Computed values

Within r2SCAN on r2SCAN+rVV10 geometries, a surface Ru atom (bonded to H and 9 Ru; 1.3 Å below the adsorbate-free surface's top heavy atom) beside the adsorbed product of the step Ti(NMe2)4 → Ti(NMe2)3* + NMe2* on (2×2)-O_hcp/Ru(0001) at θ_O = 0.25 (adsorbate coverage of 0.99 per nm²) (remark: the product may have lower forms) is found to have a Bader charge of Ru (ground state) of 0.02 e and a Bader charge of Ru (with the core hole, counting its charge) of -0.26 e.
Within a collision-limit estimate on PBE0-D3(BJ), the gas-phase reaction [InCl2I]2 → 2 InCl2I (remark: not checked against measurements) is found to have a log10 of an upper bound on the high-pressure rate constant in s⁻¹ (200 °C) of 5.9, a log10 of an upper bound on the high-pressure rate constant in s⁻¹ (300 °C) of 8.2 and a log10 of an upper bound on the high-pressure rate constant in s⁻¹ (400 °C) of 9.9.
N2 on the (110) surface of tungsten was studied in rev-vdW-DF2 (remark: this method missed its lab check), where its adsorption energy (negative if bound) equals -1.70 eV and its formation energy (against NH3(g) and H2(g)) equals -0.02 eV.
polar orthorhombic (Pca21) Hf0.5Zr0.5O2 with La on 6.25% of the cation sites and compensating vacancies on 1.56% of the O sites (Hf15Zr15La2O63 SQS (one configuration), (111) film strained biaxially by -1%, collective polarization reversal, o-t-o path) was studied in DFT (r2SCAN) (remark: the same calculation in r2SCAN+rVV10 missed its lab check; the tetragonal structure is distorted; real films switch at far lower fields), where its intrinsic coercive field from the path's steepest slope (forward) equals 8.0 MV/cm and its intrinsic coercive field from the path's steepest slope (backward) equals 5.5 MV/cm.
the gas-phase reaction TiCl3(dmae) → TiCl3 + dmae (dmae: 2-dimethylaminoethoxo) was studied in a collision-limit estimate on r2SCAN-D4//PBE0-D3(BJ) (remark: not checked against measurements), where its log10 of an upper bound on the high-pressure rate constant in s⁻¹ (200 °C) equals -25.1, its log10 of an upper bound on the high-pressure rate constant in s⁻¹ (300 °C) equals -17.1 and its log10 of an upper bound on the high-pressure rate constant in s⁻¹ (400 °C) equals -11.5.
Within r2SCAN+rVV10, 1,2-ethanedithiol adsorbed on TiN (100), bare (in-plane cell area 1.16 nm²) (remark: its electronic state is in doubt) is found to have a change in the cell's dipole moment on adsorption (positive if its positive end points outward) of 0.44 e Å, a change in work function on adsorption of -0.70 eV, a zero-point correction to the adsorption energy of 0.04 eV and a harmonic entropy of adsorption (250 °C, 1 bar) of -175 J/(mol K).
Within BEEF-vdW on rescaled rev-vdW-DF2 geometries, N(ads) on the Si-terminated (111) face of NiSi2 (most favorable site, 2.0 N atoms nm⁻²) (remark: the same calculation in rev-vdW-DF2 missed its lab check on pure metals) is found to have an adsorption energy (N taken from gaseous NH3 minus 3/2 H2, negative if exothermic) of 1.48 eV.
interstitial O in non-crystalline In-Ga oxide of metal ratio In:Ga = 2:1 (site with a peroxide configuration at q = 0, O–Ga = 1.98 Å and O–In = 2.26 Å on one O, O–In = 2.22 and 2.24 Å on the other, EF at the CBM, referenced to ½O2) was studied in HSE06 (relaxed in HSE06) (remark: a learned potential made the glass; not checked against measurements, and a related check on crystals missed; one site in one model), where its formation energy (charge 0) equals 0.96 eV, its formation energy (charge -1) equals 0.61 eV and its formation energy (charge -2) equals -0.60 eV.
Within DFT-PBEsol, the band of the bend of OH bonded to two Al (the 3rd highest in wavenumber of 3 such; one mode per cell) at the reacting site after the step O-H* + SiMe3(NMe2) → O-SiMe3* + HNMe2 on hydroxylated α-Al2O3(0001) surface with 15.3 bridging OH groups per nm² (1.4 nm² per periodic cell) (remark: not checked against measurements; the product may have lower forms; less sure, as it couples to atoms that were held) is found to have an infrared intensity (per cell, field normal to the surface) of 20 km/mol.
Within HSE06 ΔSCF on r2SCAN geometries, a pair made of interstitial O and P on the Si site (O_{i}–P_{Si}) in 4H-SiC (4H polytype, charge +1, on the Si site with 4 C at 1.88 to 1.89 Å and the C site with 4 Si at 1.88 to 1.90 Å, atom: C with 1 O at 1.40 Å, 1 P at 1.78 Å and 2 Si at 1.87 to 1.91 Å, 1.4 Å from the defect) (remark: such values missed their lab check) is found to have a core-level C 1s binding-energy shift (relative to the same site in the perfect crystal) of 2.19 eV and a core-level C 1s binding-energy shift (relative to the mean over C's sites in the perfect crystal) of 2.17 eV.
gaseous OsOF2 (name: difluorooxoosmium) was studied in ωB97M-V//ωB97X-D3(BJ) (remark: not checked against measurements; spin-contaminated), where its anion vertical detachment energy equals 3.02 eV.
the BOCl⁺ + Cl + 2e⁻ channel in electron ionization of gaseous BOCl2 was studied in PBE0-D3(BJ)//ωB97X-D3(BJ) (remark: not checked against measurements), where its thermochemical threshold energy at 0 K equals 13.54 eV.
Within r2SCAN+rVV10, the etch reaction ZrF4(s) + CH3CN(g) → ZrF4(CH3CN)(g) of solid ZrF4 [C2/c] is found to have an overall reaction energy per atom removed of 1.78 eV.
A Ga atom (bonded to 4 O; 3.92 Å from the defect) at interstitial H (charge +1; as a hydroxyl; nearest metals Ga at 2.4 Å, Ga at 2.5 Å, In at 2.7 Å, Ga at 2.8 Å and In at 3.5 Å) in a-InGaZnO4 (low density, 5.53 g/cc) was studied in HSE06 on r2SCAN geometries (remark: such values missed their lab check; a learned potential made the glass), where its quadrupole coupling C_Q of ⁷¹Ga equals -22.3 MHz.
A C atom (bonded to 3 H and Si; one of 3 alike) of intact adsorbed SiMe3(NMe2) on bare NiSi(010), in the setting Pnma, whose b is the shortest axis (coverage 0.89 per nm²) was studied in PBEsol ΔSCF on r2SCAN+rVV10 geometries (remark: not checked against measurements; the thin slab distorts; the surface is metastable, as it has a lower form), where its core-level C 1s binding-energy shift (relative to C bonded to 3 H and Si in gaseous SiMe3(NMe2), after adding the adsorbate-free surface's work function) equals -0.48 eV.
Interstitial Ag (Ag_{i}) in β-Ga2O3 [No. 12] was studied in DD-RSH-CAM, where its distance from the Ag atom to its nearest neighbour, O (charge +5) equals 1.93 Å, its distance from the Ag atom to its nearest neighbour, O (charge +4) equals 1.97 Å, its distance from the Ag atom to its nearest neighbour, O (charge +3) equals 1.87 Å, its distance from the Ag atom to its nearest neighbour, O (charge +2) equals 1.95 Å and its distance from the Ag atom to its nearest neighbour, O (charge +1) equals 2.02 Å.
a single aluminum atom substituted into the niobium lattice 4.6 Å beneath the (110) face was studied in rev-vdW-DF2 (remark: this method missed its lab check on pure metals), where its substitution energy (Al taken from solid Al, Nb returned to solid Nb) equals -0.68 eV.
Within r2SCAN ΔSCF on HSE06 geometries, an Al atom (bonded to 4 O at 1.81 to 2.27 Å, 2 C at 2.12 to 2.33 Å and 1 Si at 2.49 Å; 2.3 Å from the defect's centre; 0.8 Å into the amorphous Al2O3 from the interface at the C face (000-1) of 4H-SiC) at a C dangling bond (backed by three Si) (charge -1; 0.9 Å into the 4H-SiC from the interface at the C face (000-1) of 4H-SiC) in a stack of Al2O3 on a 4H-SiC(0001) substrate (remark: atoms' shifts narrowly missed their lab check; one small model of the interface; the frozen core made Al's shifts 12% off in test molecules) is found to have a core-level Al 2p binding-energy shift (relative to the mean line inside the amorphous Al2O3 without the defect) of -1.19 eV.
the aqueous cleavage of the Si-Si bond of SiH2(OH)-SiH2PH2 (a cluster model of phosphorus-doped silicon) by water (direct pathway with no adduct intermediate, in pure water, 3 extra water molecules treated explicitly) was studied in DLPNO-CCSD(T)/CBS//B3LYP-D4 plus ωB97M-V/SMD solvation (remark: this method missed its lab check), where its Gibbs energy barrier at 25 °C (largest rise from the reactants or any minimum reached first) equals 114.8 kJ/mol and its log10 of the Eyring rate per bond in s⁻¹ (25 °C, in pure water) equals -7.3.
A missing O atom (VO) in HfZrO4 [No. 7] (polar orthorhombic phase, Hf and Zr in alternate (001) planes, charge -1, spin 1/2, on the O site with 2 Hf and 2 Zr at a mean 2.19 Å, about C1 symmetry, nucleus: Zr with 6 O at 2.10 to 2.42 Å, with the most spin) was studied in r2SCAN on HSE06 geometries, where its net spin on the atom (in its Voronoi cell) equals 0.286 electrons.
CH3I adsorbed on Si-terminated TiSi(210) (axes b < c < a) was studied in detailed balance with unit sticking on r2SCAN+rVV10//rev-vdW-DF2 (remark: the same calculation in rev-vdW-DF2 missed its lab check on binding energies), where its log10 of the desorption rate constant in s⁻¹ (200 °C) equals 5.7, its log10 of the desorption rate constant in s⁻¹ (300 °C) equals 7.2 and its log10 of the desorption rate constant in s⁻¹ (400 °C) equals 8.3.
Within BEEF-vdW on rev-vdW-DF2 geometries, an ordered monolayer of the phosphonic acid C11H25O3P (R-PO(OH)2 → RPO3H* + H*, R = undecyl, H* on a surface anion) on bare Cu2O(111) (remark: not checked against measurements; a non-stoichiometric surface may be more stable; a small difference, which magnifies errors; at one density or more, not every molecule is bonded to the surface; at one density or more, protons moved, so the layer isn't quite the equation's product; at one density or more, includes a rearrangement of the surface) is found to have a reaction energy per added molecule (on going from 3.23 to 4.84 per nm², negative if favourable) of -1.1 eV.
Co(CO)4 adsorbed on the Al/Co termination of CoAl(110) was studied in optB88-vdW//rev-vdW-DF2 (remark: the same calculation in rev-vdW-DF2 missed its lab check; some starts fell apart, so it may be short-lived), where its adsorption energy (negative if bound) equals -3.78 eV and its formation energy (against Co(s), CH4(g), H2O(g) and H2(g)) equals 4.44 eV.
Within r2SCAN+rVV10//rev-vdW-DF2, the surface reaction NO(ads) → N(ads) + O(ads) on Si-terminated Mo3Si(110) (remark: the same calculation in rev-vdW-DF2 missed its lab check; the saddle has no imaginary mode on a rigid slab) is found to have an activation barrier from the adsorbed reactant of 0.22 eV.